Calculations on tetragonal Ir5Sn7 in I4mm (ε_[001] = +3%, uniaxial) with DFT (LDA) (remark: doubtful) yield an electronic density of states near the Fermi level (within about 0.4 eV) of 0.383 states/eV per atom.
Calculations on RuFe2Pd in P4/mmm (at 8 GPa) with DFT-PBE (remark: doubtful) yield an electronic density of states near the Fermi level (within about 0.4 eV) of 1.255 states/eV per atom and a largest local magnetic moment (spin contribution) of 2.708 Bohr magnetons.
Calculations on monoclinic TiNbO4 in P2_1 with DFT-PBEsol yield an electronic density of states near the Fermi level (within about 0.4 eV) of 0.456 states/eV per atom.
With WC, we obtain for orthorhombic Pt2Si in Pnma an electronic density of states near the Fermi level (within about 0.4 eV) of 0.150 states/eV per atom.
Calculations on TeSe in Imma with DFT (LDA) yield an electronic density of states near the Fermi level (within about 0.4 eV) of 0.527 states/eV per atom.
With WC, we obtain for monoclinic Pt2SeTe3 in Pm an electronic density of states near the Fermi level (within about 0.4 eV) of 0.345 states/eV per atom.
With r2SCAN+rVV10, we obtain for Zr5TiN6 in C2/m an electronic density of states near the Fermi level (within about 0.4 eV) of 0.353 states/eV per atom.
Calculations on hexagonal Y3Ni13B2 in P6/mmm (+1% (0001) biaxial strain) with DFT-PBE yield an electronic density of states near the Fermi level (within about 0.4 eV) of 0.798 states/eV per atom, a DOS spin polarization near E_F of -15.68 % and a largest local magnetic moment (spin contribution) of 0.235 Bohr magnetons.
With DFT-PBE, we obtain for trigonal SnPb4Si in P3m1 (1.5 GPa) an electronic density of states near the Fermi level (within about 0.4 eV) of 0.285 states/eV per atom.
With DFT (LDA), we obtain for trigonal ZrHfMo4N6 in P-3m1 (ε_[0001] = -3%, uniaxial) an electronic density of states near the Fermi level (within about 0.4 eV) of 0.351 states/eV per atom.
Calculations on Si8C7Ge in Pm with DFT-PBEsol yield an electronic density of states near the Fermi level (within about 0.4 eV) of 0.085 states/eV per atom.
With DFT-PBEsol, we obtain for orthorhombic Sn3Si3C2Ge4 in Pmm2 (+1% (100) biaxial strain) an electronic density of states near the Fermi level (within about 0.4 eV) of 0.170 states/eV per atom, an E_strained − E_unstrained of 1.381 meV/atom and an average in-plane normal stress (+ tensile, − compressive) of 1.350 GPa.
With DFT (r2SCAN), we obtain for Hf3Zr4N7 in C2/m (+3% biaxial strain in the (100) plane, other dimensions held) an electronic density of states near the Fermi level (within about 0.4 eV) of 0.337 states/eV per atom.
Calculations on monoclinic TaAsO in C2/m with DFT-PBE yield an electronic density of states near the Fermi level (within about 0.4 eV) of 0.277 states/eV per atom.
Calculations on monoclinic Pb2Ge2SSe7 in Cm (same cell size and shape as Sn2Ge2SSe7) with rev-vdW-DF2 yield an electronic density of states near the Fermi level (within about 0.4 eV) of 0.470 states/eV per atom.
Calculations on orthorhombic TiNbCo4 in Pmma with DFT-PBEsol yield an electronic density of states near the Fermi level (within about 0.4 eV) of 1.442 states/eV per atom, a DOS spin polarization near E_F of -3.48 % and a largest local magnetic moment (spin contribution) of 0.133 Bohr magnetons.